Calculated properties

* Co10Ge3O16 [R-3m]: r2SCAN+U shifted to the HSE06 gap direct optical absorption onset E_onset at 1 μm⁻¹ 3.88 eV, theoretical energy difference ΔE (absorption onset minus band gap) 0.64 eV, direct optical absorption onset E_onset at 10 μm⁻¹ 4.46 eV, absorption coefficient at 589 nm from direct transitions 0.00 per μm, theoretical maximum power conversion efficiency of a 0.5 μm thick solar cell from direct absorption 0.3 %